CsUO3Cl (space group P2_1/m) by r2SCAN → rms displacement at 298 K (Cs, a) 0.144 Å, rms displacement at 298 K (Cs, b) 0.131 Å, rms displacement at 298 K (Cs, c) 0.170 Å, rms displacement at 298 K (U, a) 0.107 Å, rms displacement at 298 K (U, b) 0.076 Å, rms displacement at 298 K (U, c) 0.118 Å
Ca3GaP3 (space group Cmce) by r2SCAN → rms displacement at 298 K (P, a) 0.094 Å, rms displacement at 298 K (P, b) 0.102 Å, rms displacement at 298 K (P, c) 0.093 Å
Nd3FeO6 (space group Cmc2_1) by r2SCAN+U → rms displacement at 298 K (O, a) 0.085 Å, rms displacement at 298 K (O, b) 0.082 Å, rms displacement at 298 K (O, c) 0.080 Å
BaY2PdO5 (space group P4/mbm) by r2SCAN → rms displacement at 298 K (Ba, c) 0.090 Å, rms displacement at 298 K (Ba, perpendicular to c) 0.079 Å, rms displacement at 298 K (Y, c) 0.067 Å, rms displacement at 298 K (Y, perpendicular to c) 0.066 Å, rms displacement at 298 K (Pd, c) 0.051 Å, rms displacement at 298 K (Pd, perpendicular to c) 0.062 Å
CaCu2S2 (space group P-3m1) by r2SCAN → rms displacement at 298 K (Ca, c) 0.092 Å, rms displacement at 298 K (Ca, perpendicular to c) 0.088 Å, rms displacement at 298 K (Cu, c) 0.125 Å, rms displacement at 298 K (Cu, perpendicular to c) 0.129 Å, rms displacement at 298 K (S, c) 0.086 Å, rms displacement at 298 K (S, perpendicular to c) 0.086 Å
Sr2LaCu2GaO7 (space group Ima2) by r2SCAN → rms displacement at 298 K (Sr, a) 0.076 Å, rms displacement at 298 K (Sr, b) 0.093 Å, rms displacement at 298 K (Sr, c) 0.093 Å, rms displacement at 298 K (La, a) 0.070 Å, rms displacement at 298 K (La, b) 0.066 Å, rms displacement at 298 K (La, c) 0.065 Å
GaVO4 (space group Cmcm) by r2SCAN → rms displacement at 298 K (Ga, a) 0.070 Å, rms displacement at 298 K (Ga, b) 0.071 Å, rms displacement at 298 K (Ga, c) 0.062 Å, rms displacement at 298 K (V, a) 0.057 Å, rms displacement at 298 K (V, b) 0.061 Å, rms displacement at 298 K (V, c) 0.068 Å
Be3Al2Si6O18 (space group P6/mcc) by r2SCAN → rms displacement at 298 K (Be, c) 0.073 Å, rms displacement at 298 K (Be, perpendicular to c) 0.074 Å, rms displacement at 298 K (Al, c) 0.061 Å, rms displacement at 298 K (Al, perpendicular to c) 0.060 Å, rms displacement at 298 K (Si, c) 0.057 Å, rms displacement at 298 K (Si, perpendicular to c) 0.054 Å
BaY2Si2O7F2 (space group P-1) by r2SCAN → rms displacement at 298 K (Si, a) 0.063 Å, rms displacement at 298 K (Si, b) 0.064 Å, rms displacement at 298 K (Si, c) 0.064 Å, rms displacement at 298 K (O, a) 0.083 Å, rms displacement at 298 K (O, b) 0.086 Å, rms displacement at 298 K (O, c) 0.080 Å
LiClO4·3H2O (space group P6_3mc) by r2SCAN+rVV10 → rms displacement at 298 K (Li, c) 0.134 Å, rms displacement at 298 K (Li, perpendicular to c) 0.143 Å, rms displacement at 298 K (H, c) 0.235 Å, rms displacement at 298 K (H, perpendicular to c) 0.199 Å, rms displacement at 298 K (Cl, c) 0.150 Å, rms displacement at 298 K (Cl, perpendicular to c) 0.107 Å
CrSnIrO6 (space group P42nm) by r2SCAN+U → rms displacement at 298 K (Cr, c) 0.049 Å, rms displacement at 298 K (Cr, perpendicular to c) 0.054 Å, rms displacement at 298 K (Sn, c) 0.048 Å, rms displacement at 298 K (Sn, perpendicular to c) 0.055 Å, rms displacement at 298 K (Ir, c) 0.042 Å, rms displacement at 298 K (Ir, perpendicular to c) 0.046 Å
Ba3VS5 (space group Pnma) by r2SCAN+rVV10 → rms displacement at 298 K (S, a) 0.116 Å, rms displacement at 298 K (S, b) 0.115 Å, rms displacement at 298 K (S, c) 0.117 Å
Gd3ScO6 (space group Cmc2_1) by r2SCAN → rms displacement at 298 K (O, a) 0.087 Å, rms displacement at 298 K (O, b) 0.083 Å, rms displacement at 298 K (O, c) 0.079 Å
InGa2AlO6 (space group C2/c) by r2SCAN → rms displacement at 298 K (In, a) 0.080 Å, rms displacement at 298 K (In, b) 0.057 Å, rms displacement at 298 K (In, c) 0.055 Å, rms displacement at 298 K (Ga, a) 0.064 Å, rms displacement at 298 K (Ga, b) 0.066 Å, rms displacement at 298 K (Ga, c) 0.061 Å
Ta7Co6 (space group R-3m) by r2SCAN → rms displacement at 298 K (Ta, c) 0.063 Å, rms displacement at 298 K (Ta, perpendicular to c) 0.062 Å, rms displacement at 298 K (Co, c) 0.070 Å, rms displacement at 298 K (Co, perpendicular to c) 0.063 Å
TlTbP2Se6 (space group P2_1) by r2SCAN+rVV10 → rms displacement at 298 K (Tl, a) 0.169 Å, rms displacement at 298 K (Tl, b) 0.165 Å, rms displacement at 298 K (Tl, c) 0.160 Å, rms displacement at 298 K (Tb, a) 0.107 Å, rms displacement at 298 K (Tb, b) 0.101 Å, rms displacement at 298 K (Tb, c) 0.113 Å
K2CoSe2 (space group Ibam) by r2SCAN+rVV10 → rms displacement at 298 K (Se, a) 0.143 Å, rms displacement at 298 K (Se, b) 0.136 Å, rms displacement at 298 K (Se, c) 0.121 Å
moganite-type AlPO4 by r2SCAN → rms displacement at 298 K (Al, a) 0.084 Å, rms displacement at 298 K (Al, b) 0.089 Å, rms displacement at 298 K (Al, c) 0.092 Å, rms displacement at 298 K (P, a) 0.083 Å, rms displacement at 298 K (P, b) 0.087 Å, rms displacement at 298 K (P, c) 0.091 Å
BaBe2N2 (space group I4/mcm) by r2SCAN → rms displacement at 298 K (Ba, c) 0.084 Å, rms displacement at 298 K (Ba, perpendicular to c) 0.081 Å, rms displacement at 298 K (Be, c) 0.089 Å, rms displacement at 298 K (Be, perpendicular to c) 0.069 Å, rms displacement at 298 K (N, c) 0.121 Å, rms displacement at 298 K (N, perpendicular to c) 0.065 Å
Na3LiZnTeO6 (space group C2) by r2SCAN → rms displacement at 298 K (Zn, a) 0.074 Å, rms displacement at 298 K (Zn, b) 0.073 Å, rms displacement at 298 K (Zn, c) 0.087 Å, rms displacement at 298 K (Te, a) 0.058 Å, rms displacement at 298 K (Te, b) 0.057 Å, rms displacement at 298 K (Te, c) 0.062 Å
Ba5Rh2O9 (space group P321) by r2SCAN → rms displacement at 298 K (Ba, c) 0.092 Å, rms displacement at 298 K (Ba, perpendicular to c) 0.096 Å, rms displacement at 298 K (Rh, c) 0.062 Å, rms displacement at 298 K (Rh, perpendicular to c) 0.071 Å, rms displacement at 298 K (O, c) 0.092 Å, rms displacement at 298 K (O, perpendicular to c) 0.099 Å
Mn2SnO4 (space group Imma) by r2SCAN+U → rms displacement at 298 K (O, a) 0.082 Å, rms displacement at 298 K (O, b) 0.076 Å, rms displacement at 298 K (O, c) 0.078 Å
CaHf(SO4)3 (space group R3c) by r2SCAN → rms displacement at 298 K (Ca, c) 0.105 Å, rms displacement at 298 K (Ca, perpendicular to c) 0.102 Å, rms displacement at 298 K (Hf, c) 0.074 Å, rms displacement at 298 K (Hf, perpendicular to c) 0.077 Å, rms displacement at 298 K (S, c) 0.098 Å, rms displacement at 298 K (S, perpendicular to c) 0.100 Å
BaI2·2H2O (space group C2/c) by r2SCAN → rms displacement at 298 K (Ba, a) 0.155 Å, rms displacement at 298 K (Ba, b) 0.139 Å, rms displacement at 298 K (Ba, c) 0.129 Å, rms displacement at 298 K (O, a) 0.154 Å, rms displacement at 298 K (O, b) 0.150 Å, rms displacement at 298 K (O, c) 0.159 Å
Ba3Co(CN)3 (space group P6_3/m) by r2SCAN → rms displacement at 298 K (N, c) 0.117 Å, rms displacement at 298 K (N, perpendicular to c) 0.130 Å
La2ZnNiO6 (space group R-3) by r2SCAN+U → rms displacement at 298 K (O, c) 0.098 Å, rms displacement at 298 K (O, perpendicular to c) 0.088 Å
InTaO4 (space group C2/m) by r2SCAN → rms displacement at 298 K (In, a) 0.086 Å, rms displacement at 298 K (In, b) 0.067 Å, rms displacement at 298 K (In, c) 0.073 Å, rms displacement at 298 K (Ta, a) 0.080 Å, rms displacement at 298 K (Ta, b) 0.061 Å, rms displacement at 298 K (Ta, c) 0.069 Å
Al4(P2S6)3 (space group C2) by r2SCAN+rVV10 → rms displacement at 298 K (S, a) 0.096 Å, rms displacement at 298 K (S, b) 0.097 Å, rms displacement at 298 K (S, c) 0.118 Å
YGeF7 (space group P2_1/c) by r2SCAN → rms displacement at 298 K (Y, a) 0.067 Å, rms displacement at 298 K (Y, b) 0.073 Å, rms displacement at 298 K (Y, c) 0.071 Å, rms displacement at 298 K (Ge, a) 0.070 Å, rms displacement at 298 K (Ge, b) 0.072 Å, rms displacement at 298 K (Ge, c) 0.067 Å
SrAl4Sb2O12 (space group I4/m) by r2SCAN → rms displacement at 298 K (Sr, c) 0.117 Å, rms displacement at 298 K (Sr, perpendicular to c) 0.112 Å, rms displacement at 298 K (Al, c) 0.054 Å, rms displacement at 298 K (Al, perpendicular to c) 0.062 Å, rms displacement at 298 K (Sb, c) 0.045 Å, rms displacement at 298 K (Sb, perpendicular to c) 0.055 Å
HoSeF (space group Pnma) by r2SCAN → rms displacement at 298 K (F, a) 0.159 Å, rms displacement at 298 K (F, b) 0.080 Å, rms displacement at 298 K (F, c) 0.123 Å
Na4TlIn3O8 (space group R-3m) by r2SCAN → rms displacement at 298 K (Na, c) 0.094 Å, rms displacement at 298 K (Na, perpendicular to c) 0.106 Å, rms displacement at 298 K (Tl, c) 0.084 Å, rms displacement at 298 K (Tl, perpendicular to c) 0.061 Å, rms displacement at 298 K (In, c) 0.078 Å, rms displacement at 298 K (In, perpendicular to c) 0.061 Å